* SiSn (space group P2/c, No. 13): PBE shortest distance from Sn to another atom 2.797 Å
* K2SnBr6 (space group P21/c): PBE shortest distance from Sn to another atom 2.649 Å
* HfO4Sn (space group P2_1/c, No. 14): PBEsol shortest distance from Sn to another atom 2.056 Å
* cadmium metastannate (CdSnO3) (space group C2/m, No. 12): PBEsol shortest distance from Sn to another atom 1.963 Å
* monoclinic potassium hexachlorostannate(IV): PBE shortest distance from Sn to another atom 2.465 Å